Compound, Space group, Case, Theory, Remark, Result
Cs2CaO2, P-3m1, -, DFT (PBEsol), -, "wavenumber of the lowest-lying optical phonon at the Brillouin zone centre (negative if imaginary) 43.99 cm-1; mean electronic dielectric constant ε∞ 4.954; average lattice thermal conductivity at 300 K 1.962 W/m-K; κL perpendicular to c at 300 K 2.713 W/m-K; κph ∥ c at 300 K 0.460 W/m-K; isotopically pure lattice thermal conductivity κ_pure at 300 K, averaged over x, y and z 1.962 W/m-K"
YTi2N3, I4/mmm, at 6 GPa, HSE06 hybrid DFT, -, wavenumber of the lowest-lying optical phonon at the Brillouin zone centre (negative if imaginary) 199.4 cm-1
CuNiSb, P4/nmm, -, PET-OMat-S (machine-learned potential), -, wavenumber of the lowest-lying optical phonon at the Brillouin zone centre (negative if imaginary) 91.25 cm-1
LaIrGe, P4/nmm, -, HSE06 hybrid DFT, -, wavenumber of the lowest-lying optical phonon at the Brillouin zone centre (negative if imaginary) 105.0 cm-1
Hg6SSeTe4, P3m1, -, DFT (PBEsol), -, wavenumber of the lowest-lying optical phonon at the Brillouin zone centre (negative if imaginary) 14.89 cm-1
GaAlP2, P-4m2, +1% biaxial strain in the (001) plane, r2SCAN meta-GGA, -, "wavenumber of the lowest-lying optical phonon at the Brillouin zone centre (negative if imaginary) 138.3 cm-1; average lattice thermal conductivity at 300 K 49.87 W/m-K; κL perpendicular to c at 300 K 54.56 W/m-K; κph ∥ c at 300 K 40.47 W/m-K; isotopically pure lattice thermal conductivity κ_pure at 300 K, averaged over x, y and z 51.39 W/m-K"
Nb2Pd3, Immm, -, HSE06 hybrid DFT, -, wavenumber of the lowest-lying optical phonon at the Brillouin zone centre (negative if imaginary) 87.66 cm-1
LaAgZn2, R-3m, -, PET-OMat-S (machine-learned potential), doubtful: it relaxed to a cell whose proportions differ from the given one's by over 8%, wavenumber of the lowest-lying optical phonon at the Brillouin zone centre (negative if imaginary) 57.19 cm-1